## beta-Si₃N₄, complex formed by a carbon-for-silicon substitution and an aluminum-for-silicon substitution (C_Si–Al_Si), charge 0, spin 1/2, about C1 symmetry, nucleus: N with 3 Si at 1.74 to 1.75 Å, 2.82 Å from the atom with the most spin
r2SCAN on HSE06 geometries results
¹⁴N nuclear quadrupole coupling constant: -1.94 MHz
N↑ − N↓ in the atom's Voronoi cell: 0.058 electrons

## 4H-SiC, complex formed by nitrogen at an interstitial site and nitrogen at an interstitial site (Nᵢ–Nᵢ), 4H polytype, charge +1, spin 1/2, about C1 symmetry, nucleus: N with 1 C at 1.39 Å and 2 Si at 1.67 to 1.73 Å, part of the defect, 2.14 Å from the atom with the most spin
r2SCAN on HSE06 geometries results
remark: this charge is never the stable one
¹⁴N nuclear quadrupole coupling constant: 2.32 MHz
N↑ − N↓ in the atom's Voronoi cell: 0.159 electrons

## wurtzite AlN, aluminum-on-nitrogen antisite defect (Al_N), charge 0, spin 1, about C3v symmetry, nucleus: N with 4 Al at 1.87 to 1.92 Å, 3.17 Å from the atom with the most spin, mean of 6 alike
HSE06 results
remark: the sign means little, as η is near 1
¹⁴N nuclear quadrupole coupling constant: 0.36 MHz
EFG asymmetry parameter η: 0.96

## Si2N2O in Cmc21, Al on Si's site next to a vacancy of O, charge 0, spin 1/2, about C1 symmetry, nucleus: N with 3 Si at 1.71 to 1.74 Å, 1.71 Å from the atom with the most spin, the 3rd highest in isotropic coupling's size of 3 such
r2SCAN on HSE06 geometries results
remark: this charge is never the stable one
¹⁴N nuclear quadrupole coupling constant: -1.96 MHz
N↑ − N↓ in the atom's Voronoi cell: 0.072 electrons